| Formula | Case | Theory | Remark | Energy difference between the polarities (polarized up minus down) [J/m²] |
|---|---|---|---|---|
| a shorted capacitor of tetragonal (P4mm) PbZr0.5Ti0.5O3 (001) between Rh-ended RhAl(001) electrodes | 16 cation planes thick, ending in (Zr,Ti)O2 below and PbO above, ordered alloy, CsCl-type RhAl strained to fit the film, abrupt single-domain model | PBEsol with a finer k-mesh on r²SCAN+rVV10 geometries | not checked against measurements; the electrode is strained by up to 5.2% | -0.21 |